First-principles data

## Ba<sub>2</sub>UNbO<sub>6</sub> (space group C2/m, no. 12)
r2SCAN+U results
density of electronic states at ε<sub>F</sub>: 0.27 per eV per atom

## YHf<sub>2</sub>Ir<sub>2</sub> (space group I4/mmm, no. 139)
r2SCAN results
density of electronic states at ε<sub>F</sub>: 0.74 per eV per atom

## GdBe<sub>13</sub> (space group Fm-3c, no. 226)
r2SCAN results
density of electronic states at ε<sub>F</sub>: 0.17 per eV per atom

## Li2Sc2IrPdSn2 (space group P-4m2)
r2SCAN results
density of electronic states at ε<sub>F</sub>: 0.42 per eV per atom